DFT results

Compound	Symmetry	Case	Functional	Remark	Effective mass of electrons [m_e]
Al4SeS3Te2	Cm	-	DFT-r2SCAN	doubtful	0.50
Zn5SSe2Te2	I-4m2	-	DFT-PBEsol	-	0.09
SnMgK2S4	I-42m	-	DFT-r2SCAN	-	0.45
BiSbSe2Te	R3m	-	rev-vdW-DF2	-	0.12
Al2CuSe3I	Cm	-	mBEEF	-	0.22
ZrS3	P21/m	-	GLLB-SC	-	0.80
K2SCl4Br2	I4/m	-	DFT (LDA)	-	0.57
Mg3Se2S	Pm	-	MS1	-	0.25
Ca4H2F2BrCl3	Fmm2	-	r²SCAN+D3(BJ)	-	0.64
SbSeCl	P2_1/m	sheet, 1-layer	r²SCAN+D3(BJ)	doubtful: it relaxed to a cell whose proportions differ from the given one's by over 8%	0.29
CdAcPO	P4/nmm	-	DFT-r2SCAN	-	0.29
Y3Ca3P3Te2S	Cm	-	MGGAC	doubtful	0.35
Ge2BiSb3Te8	Pm	sheet, 1-layer	rev-vdW-DF2	-	0.09
Rb2CdSnTe4	I-42m	-	DFT-r2SCAN	-	0.36
ZnMgCd4S6	P1	-	DFT-r2SCAN	-	0.19
Y4N2STeSe	Cm	-	DFT-PBEsol	-	0.57
Ge4SeTe2S	Cm	-	rVV10	-	0.34
MgSr2Sb2	Cmc2_1	-	revTPSS	-	0.29
HgCa2I4	R-3m	-	SCAN+rVV10	-	0.83
SnPbCa2O6	P2_1/c	-	r²SCAN+rVV10	-	0.47
PdCs2Se2	Pbam	-	DFT-PBEsol	-	0.67
Rb2TeBrCl3I2	Cm	-	AM05	doubtful	0.64
Zn3MgS2TeSe	Pm	-	TASK	-	0.24
InSbO3	R-3	-	MS0	doubtful	2.35
Zn2CdMgS4	I-42m	-	TASK	-	0.27
SrPb2Te3	Immm	-	LDA (VWN)	-	0.15
HgZn2Se2Te	P3m1	-	HISS	-	0.10
AuAgCs2F6	I4/mmm	-	HSEsol	-	1.70
ordered NaBr0.2I0.8	I4/mmm	-	DFT-r2SCAN	-	0.30
Sc4Si3GeO14	P1	-	DFT-PBEsol	-	2.52
silicon ditelluride (SiTe2)	P4_12_12	-	DFT-PBEsol	-	0.46
AlGaSeS	P3m1	sheet, 2-layer	DFT (LDA)	-	0.54